Computed values

AgMoHf2 (P4/mmm, no. 123) by r²SCAN => formation energy from the elements -0.09 eV/atom
ZnYCa (I4mm, no. 107) by HSE06 => density of states within about 0.2 eV of the Fermi energy 0.741 states/eV per atom, mean Fermi speed 3.601 10⁵ m/s, Voigt–Reuss–Hill shear modulus 26.82 GPa, polycrystalline Young's modulus (Hill) 64.49 GPa, elastic stiffness c11 70.84 GPa, elastic stiffness c12 16.70 GPa
Al3GaSbAs3 (P3m1, no. 156) by PET-OMat-S+D3(BJ) (machine-learned potential) => bulk elastic modulus 65 GPa
CrIn2N3 (C2/m, no. 12) by HSE06 => volume 11.4 Å³/atom
NbLuS2O2 (C2, no. 5) by r²SCAN => ⟨dNN⟩ for O 1.941 Å, ⟨dNN⟩ for S 2.430 Å
Rb4Na2PAs (P-6m2), on the lattice of K4Na2PAs by PBEsol => lowest ω_opt(Γ) (< 0 if imaginary) 52.77 cm-1
BiIn2SbTe4 (P2/m, no. 10) by SOGGA => volume 30.8 Å³/atom
InAl3N3P (Amm2) by r²SCAN (remark: without LO-TO splitting) => top zone-centre optical mode 572 cm-1